r2SCAN predicts that the (101) Au4 Pt1 surface (space group I4/m) (6.9 Å slab) has a density of states within about 0.2 eV of the Fermi level of 0.321 states/eV per atom.
r2SCAN-L predicts that Rb4ICl7 (space group Amm2) (remark: doubtful) has a mean electron mass of 1.93 electron masses.